Simulation summary

a free-standing (111) film of 5 cation layers cut from rhombohedral (R3) HfO2, indexed on a 5.1 × 5.1 × 5.1 Å cell, bare, faces named by its polarization as cut | one-shot HSE06 on r²SCAN+rVV10 orbitals and geometries (remark: not checked against measurements) | bulk energy difference ΔE, parent phase minus monoclinic (P21/c) phase 211.0 meV per cation
isolated slab with 2 metal-atom layers built from bulk P42/nmc Hf0.5Zr0.5O2 in the (001) orientation, indexed on a 3.6 × 3.6 × 5.2 Å cell, Hf and Zr in alternate planes, bare, held to its symmetry | r²SCAN on r²SCAN+rVV10 geometries (remark: not checked against measurements) | bulk energy difference ΔE, parent phase minus monoclinic (P21/c) phase 113.7 meV per cation
a free-standing (111) film of 5 cation layers cut from polar orthorhombic (Pca21) ZrO2, polar axis c, 1×2 cell, with 1 × (OH⁻ added on the positive face and H⁺ added on the negative face) per 92 Å² cell | r²SCAN+rVV10 (remark: not checked against measurements) | bulk energy difference ΔE, parent phase minus monoclinic (P21/c) phase 34.8 meV per cation